Simulation summary

## PtK₂As₂(110) surface [Cmcm]
DFT-r2SCAN results
ionization potential: 1.6 eV